DFT results

ωB97M-V//ωB97X-D3(BJ) run on gaseous Sn(acac), name: (acetylacetonato)tin finished: Sn 5p contribution to the hole orbital after ionisation without geometry relaxation = 90 %, O 2p contribution to the hole orbital after ionisation without geometry relaxation = 5 %, root-mean-square (RMS) radius of the orbital from which the electron is removed in vertical ionization = 2.0 Å
ωB97M-V//ωB97X-D3(BJ) run on gaseous SnMeCl2, name: dichloro(methyl)tin finished: Sn 5p contribution to the hole orbital after ionisation without geometry relaxation = 35 %, Cl 3p contribution to the hole orbital after ionisation without geometry relaxation = 23 %, Sn 5s contribution to the hole orbital after ionisation without geometry relaxation = 22 %, C 2p contribution to the hole orbital after ionisation without geometry relaxation = 13 %, weight of the vertical-ionisation hole orbital outside the span of the occupied free-atom shells = 4 %, root-mean-square (RMS) radius of the orbital from which the electron is removed in vertical ionization = 2.0 Å
ωB97M-V//ωB97X-D3(BJ) run on gaseous SnMe2(vinyl), name: dimethyl(vinyl)tin finished: Sn 5p contribution to the hole orbital after ionisation without geometry relaxation = 58 %, C 2p contribution to the hole orbital after ionisation without geometry relaxation = 18 %, Sn 5s contribution to the hole orbital after ionisation without geometry relaxation = 14 %, H 1s contribution to the hole orbital after ionisation without geometry relaxation = 5 %, root-mean-square (RMS) radius of the orbital from which the electron is removed in vertical ionization = 2.0 Å
ωB97M-V//ωB97X-D3(BJ) run on gaseous SnH2(AsH3), name: (arsine)dihydridotin finished: Sn 5p contribution to the hole orbital after ionisation without geometry relaxation = 54 %, Sn 5s contribution to the hole orbital after ionisation without geometry relaxation = 24 %, H 1s contribution to the hole orbital after ionisation without geometry relaxation = 19 %, root-mean-square (RMS) radius of the orbital from which the electron is removed in vertical ionization = 1.9 Å